Calculated properties

Ag4Mg2Sc3 [P-3m1, No. 164] / r2SCAN / theoretical bandgap 0.00 eV
Au2BaSiSe3S [P1, No. 1] / r2SCAN+rVV10 / C24 2.7 GPa / C25 0.3 GPa / C26 -0.1 GPa / C34 3.3 GPa / C35 0.5 GPa / C36 -1.4 GPa